## InPd₂As (Pmn2₁)
PET-OMAD-S (machine-learned potential) results
average volume per atom: 17 Å^3/atom

## Hg₃MgS₃Se (Pm), +2% equibiaxial strain in (001)
SevenNet-0 (machine-learned potential) results
average volume per atom: 27 Å^3/atom